At the r2SCAN+rVV10 level, C14H14Cl2CoN4 (#4) shows a hole mass along the a-axis of 49 m_e.
At the r2SCAN+rVV10 level, Na2LaYTe4 (#10) shows a hole effective mass at 3 degrees from the crystallographic a direction of 0.67 m_e, a hole effective mass along [010] of 0.77 m_e and a hole mass 3° off the ab-plane normal of 1.2 m_e.